Crystal	Case	Functional	Remark	Result
clean W(110) surface	reaction HfCl4 → HfCl3* + Cl* at a full inhibitor layer of 1,2-ethanedithiol (bound by ethanedithiol → C2H4* + 2 S* + H2; 2.0 per nm²), less one molecule per cell,, 1.48 nm² cell, gas at 10 Pa	transition-state theory on rev-vdW-DF2//r2SCAN+rVV10	not checked against measurements; from a constrained structure, not a true saddle; the inhibitors move aside, over an unknown barrier; the product can fall back, so it assumes a further step that takes 1 s; with estimated vibrations	log10(net TOF / s⁻¹) at 150 °C, without competing reactions -2.2; log10(net TOF / s⁻¹) at 250 °C, without competing reactions -1.7; log10(net TOF / s⁻¹) at 350 °C, without competing reactions -1.4
amorphous SiO2 with 4.1 OH per nm²	reaction [C5H13O2Si]* + Ru(tmm)(CO)3 → [C5H13O2Si]Ru(tmm)(CO)2* + CO (Ru(tmm)(CO)3 = tricarbonyl(trimethylenemethane)ruthenium) at a full inhibitor layer of trimethoxy(propyl)silane (bound by Si(nPr)(OMe)3 + H* → SiC5H13O2* + CH4O; 2.8 per nm²), less one molecule per cell,, 1.45 nm² cell, gas at 10 Pa	transition-state theory on rev-vdW-DF2//r2SCAN+rVV10	not checked against measurements; an unconfirmed saddle; one patch of a glass that a learned potential made; the slab has a lower form; with estimated vibrations	log10(net TOF / s⁻¹) at 150 °C, without competing reactions -18.0; log10(net TOF / s⁻¹) at 250 °C, without competing reactions -14.8; log10(net TOF / s⁻¹) at 350 °C, without competing reactions -12.7
amorphous HfO2 surface with an OH density of 6.7 nm⁻²	reaction PhSH → SPh* + H* (by S-H scission; PhSH = benzenethiol), 1.19 nm² cell, gas at 10 Pa	transition-state theory on rev-vdW-DF2//r2SCAN+rVV10	this method missed its lab check on sticking probabilities; one patch of a glass that a learned potential made; the product can fall back, so it assumes a further step that takes 1 s; with estimated vibrations	log10(net TOF / s⁻¹) at 150 °C, without competing reactions -4.6; log10(net TOF / s⁻¹) at 250 °C, without competing reactions -6.4; log10(net TOF / s⁻¹) at 350 °C, without competing reactions -7.6; log10(net TOF / s⁻¹) at 450 °C, without competing reactions -8.5
clean Ru(0001) surface	reaction Ru(chd)(CO)3 → C9H7O3Ru* + H* (by C-H scission; Ru(chd)(CO)3 = tricarbonyl(1,3-cyclohexadiene)ruthenium) at a full inhibitor layer of (dimethylamino)trimethylsilane (bound by SiMe3(NMe2) → SiC5H14N* + ½ H2; 1.9 per nm²), 1.57 nm² cell, gas at 10 Pa	transition-state theory on optB88-vdW//r2SCAN+rVV10	not checked against measurements; from a constrained structure, not a true saddle; the inhibitors move aside, over an unknown barrier; the top may be a constrained point on the way into the layer; with estimated vibrations	log10(net TOF / s⁻¹) at 150 °C, without competing reactions -8.7; log10(net TOF / s⁻¹) at 250 °C, without competing reactions -7.4; log10(net TOF / s⁻¹) at 350 °C, without competing reactions -6.5
amorphous Si3N4 surface with 4.3 NH2 nm⁻² and 4.3 NH nm⁻²	reaction [C5H9O2]* + Mo(CO)6 → [C5H9O2]Mo(CO)5* + CO at a full inhibitor layer of pivalic acid (bound by tBuCOOH + NH2* → C5H9O2* + NH3; 3.4 per nm²), less one molecule per cell,, 1.16 nm² cell, gas at 10 Pa	transition-state theory on ωB97M-V//r2SCAN+rVV10	not checked against measurements; its edge-sharing tetrahedra may be unusually reactive; one patch of a glass that a learned potential made; the slab has a lower form; with estimated vibrations	log10(net TOF / s⁻¹) at 150 °C, without competing reactions -8.4; log10(net TOF / s⁻¹) at 250 °C, without competing reactions -6.8; log10(net TOF / s⁻¹) at 350 °C, without competing reactions -5.7
clean Mo(110) surface	reaction [C4H9S]* + Mo(MeCp)(CO)2(NO) → [C4H9S]Mo(MeCp)(CO)(NO)* + CO (Mo(MeCp)(CO)2(NO) = dicarbonyl(methylcyclopentadienyl)(nitrosyl)molybdenum) at a full inhibitor layer of butanethiol (bound by BuSH → C4H9S* + ½ H2; 5.9 per nm²), 1.54 nm² cell, gas at 10 Pa	transition-state theory on optB88-vdW//r2SCAN+rVV10	not checked against measurements; from a constrained structure, not a true saddle; the final products' energy is unknown; with estimated vibrations	log10(net TOF / s⁻¹) at 150 °C, without competing reactions -62.9; log10(net TOF / s⁻¹) at 250 °C, without competing reactions -51.7; log10(net TOF / s⁻¹) at 350 °C, without competing reactions -44.1
amorphous Al2O3 surface with an OH density of 7.2 nm⁻²	reaction Mo(CO)6 → Mo(CO)5* + CO at a full inhibitor layer of trichloro(propyl)silane (bound by Si(nPr)Cl3 + H* → SiC3H7Cl2* + HCl; 2.7 per nm²), less one molecule per cell,, 1.11 nm² cell, gas at 10 Pa	transition-state theory on optB88-vdW//r2SCAN+rVV10	not checked against measurements; an unconfirmed saddle; one patch of a glass that a learned potential made; the separated products may be too high; the slab has a lower form; with estimated vibrations	log10(net TOF / s⁻¹) at 150 °C, without competing reactions -7.6; log10(net TOF / s⁻¹) at 250 °C, without competing reactions -6.3; log10(net TOF / s⁻¹) at 350 °C, without competing reactions -5.4
TiN (100), bare	reaction MoCl5 → MoCl4* + Cl* at a full inhibitor layer of butyltrihydroxysilane (bound by Si(nBu)(OH)3 → SiC4H11O3* + ½ H2; 5.6 per nm²), less one molecule per cell,, 1.78 nm² cell, gas at 10 Pa	transition-state theory on r2SCAN+rVV10	not checked against measurements; a product has no bond to the surface, and might desorb; an unconfirmed saddle; the adsorbed precursor is ionized, so this holds only at about one per cell; the product can fall back, so it assumes a further step that takes 1 s; with estimated vibrations	log10(net TOF / s⁻¹) at 250 °C, without competing reactions 4.1; log10(net TOF / s⁻¹) at 400 °C, without competing reactions 2.5; log10(net TOF / s⁻¹) at 550 °C, without competing reactions -0.7